Computed values

Crystal & Space group & System & Theory & Remark & Result \\
\hline
S2SiO6 & P21/c & - & HSE06@PBE & - & theoretical E$_{g}$ (direct) 7.033 eV \\
TiMoHf$_{2}$O$_{8}$ & P$\bar{4}$m2 & - & DFT-PBE & doubtful: it includes the strain energy of another functional's geometry & formation energy -2.76 eV per atom \\
ordered Sn$_{0.25}$Si$_{0.25}$Ge$_{0.5}$ & I$\bar{4}$2d & +2% axial strain along [001] at fixed cross-section & DFT-PBE & - & energy relative to the unstrained structure 2.828 meV atom⁻¹; uniaxial stress (+ tensile, − compressive) 1.845 GPa \\
PbO & - & sheet & DFT-PBE & - & ionization potential 4.63 eV \\
TaVC$_{2}$ & P$\bar{6}$ & 20 GPa & DFT-r2SCAN & - & theoretical bandgap energy 0.00 eV \\
GeSi5N8 & Pm & +1.6% biaxial strain in the (001) plane, other dimensions held & vdW-DF2 & - & theoretical bandgap energy 3.85 eV \\
ordered Sn$_{0.25}$Si$_{0.75}$O$_{2}$ & Fmm2 & - & SevenNet-l3i5 (machine-learned potential) & - & formation energy -2.38 eV per atom \\
BiSbSe3 & Pmc21 & - & SCAN & doubtful & hole effective mass m$_{h}$* harmonically averaged over directions 0.383 mₑ \\
V2NbHfO8 & C2/m & biaxial ε∥ = +2.4%, (100) plane & DFT-PBE & - & largest atomic spin magnetic moment 1.447 μ_B; ⟨σ$_{∥}$⟩ (tension positive) 6.941 GPa \\
AuNiP$_{3}$ & C2/m & - & DFT-PBE & - & mean atomic volume 16.4 Å^3/atom \\
SnC & Pnnm & - & SevenNet-l3i5 (machine-learned potential) & - & minimum optical phonon frequency ω$_{min}$ at the Γ point (imaginary modes negative) -127.8 cm⁻¹ \\
WSeS & P$\bar{6}$m2 & (0001) biaxial strain, ε = -1.2% & DFT (LDA) & - & m$_{e}$* 0.51 mₑ \\
AgLaSTe & P2$_{1}$/c & - & DFT-PBE & - & m$_{e}$* 0.38 mₑ \\
SnMoS4 & Imma & at 0.5 GPa & DFT-PBEsol & - & length of lattice vector a 6.534 Å; lattice constant b 7.491 Å; unit-cell edge length c 10.55 Å; ρ 4.412 g/cc; avg. NN distance r$_{NN}$ 2.425 Å; smallest first-neighbour distance of molybdenum 2.375 Å \\
AgInO & P4$_{2}$22 & - & DFT-PBE & - & mean atomic volume 21.3 Å^3/atom \\
Zr$_{3}$Ge$_{3}$N$_{8}$ & P$\bar{6}$ & - & DFT-r2SCAN & - & theoretical E$_{g}$ (direct) 1.922 eV \\